Computed values

| Formula | Case | Method | Remark | Result |
|---|---|---|---|---|
| low-density amorphous InGaZnO₄ (4.75 g/cm³) | Ga atom (bonded to 4 O; 3.80 Å from the defect) at an O vacancy holding two H (charge 0; as two H on metals; the missing O was bonded to 1 In and 3 Zn; nearest metals Zn at 1.9 Å, In at 2.0 Å, Zn at 2.1 Å, Zn at 2.9 Å and Zn at 3.1 Å) | r2SCAN | such values missed their lab check; a learned potential made the glass | C_Q(⁷¹Ga) -8.3 MHz; EFG asymmetry parameter η 0.64 |
| am-Ga₂O₃ | Ga atom (bonded to 4 O; 2.54 Å from the defect) at an O vacancy holding two H (charge +2; as one H on metal and a hydroxyl; the missing O was bonded to 3 Ga; nearest metals Ga at 1.8 Å, Ga at 1.9 Å, Ga at 2.4 Å, Ga at 3.1 Å and Ga at 3.5 Å) | HSE06 on r2SCAN geometries | such values missed their lab check; a learned potential made the glass | C_Q(⁷¹Ga) 8.4 MHz |
| amorphous In-Ga-Zn oxide (In:Ga:Zn = 5:1:6) | Ga atom (bonded to 4 O at 1.80 to 1.85 Å), defect-free, quenched sample 2 | r2SCAN | such values missed their lab check; a learned potential made the glass | C_Q(⁷¹Ga) 10.1 MHz; EFG asymmetry parameter η 0.49 |
| amorphous oxide with a metal composition of In:Ga:Zn = 1:3:2 | Ga atom (bonded to 5 O at 1.87 to 2.22 Å), defect-free, melt-quenched sample 2 | LAK on r2SCAN geometries | such values missed their lab check; a learned potential made the glass | C_Q(⁷¹Ga) 39.1 MHz |
| amorphous oxide with a metal composition of In:Ga:Zn = 2:1:1 | Ga atom (bonded to 4 O; to 5 O without the defect; 2.36 Å from the defect) at an O vacancy (charge +2; the missing O was bonded to 2 In, 1 Ga and 1 Zn; nearest metals Zn at 2.2 Å, Ga at 2.4 Å, In at 2.4 Å, In at 2.6 Å and Zn at 3.5 Å) | HSE06 on r2SCAN geometries | such values missed their lab check; a learned potential made the glass | C_Q(⁷¹Ga) 19.6 MHz |
| amorphous In-Ga-Zn oxide (In:Ga:Zn = 1:2:1) | Ga atom (bonded to 4 O; 3.52 Å from the defect) at an O vacancy (charge +2; the missing O was bonded to 2 In and 1 Ga; nearest metals Ga at 2.0 Å, In at 2.0 Å, In at 2.9 Å, In at 3.4 Å and Ga at 3.5 Å) | LAK on r2SCAN geometries | such values missed their lab check; a learned potential made the glass; includes a lasting rearrangement of the glass | C_Q(⁷¹Ga) 15.9 MHz |
| amorphous indium gallium oxide with an atomic In:Ga ratio of 1:1 | Ga atom (bonded to 4 O; 3.78 Å from the defect) at an O vacancy (charge 0; the missing O was bonded to 1 In and 2 Ga; nearest metals Ga at 1.5 Å, Ga at 1.6 Å, In at 2.3 Å, In at 3.5 Å and Ga at 3.6 Å) | HSE06 on r2SCAN geometries | such values missed their lab check; a learned potential made the glass; includes a lasting rearrangement of the glass | C_Q(⁷¹Ga) 26.0 MHz |
| amorphous gallium zinc oxide with an atomic Ga:Zn ratio of 5:1 | Ga atom (bonded to 5 O; 3.58 Å from the defect) at an O vacancy holding one H (charge -1; as H on metal; the missing O was bonded to 3 Ga; nearest metals Ga at 1.6 Å, Ga at 1.8 Å, Ga at 2.1 Å, Ga at 3.4 Å and Ga at 3.4 Å) | r2SCAN | such values missed their lab check; a learned potential made the glass; metals trap two of the electrons, and in HSE06 such forms are almost never as stable as charge +1 | C_Q(⁷¹Ga) -13.6 MHz; EFG asymmetry parameter η 0.75 |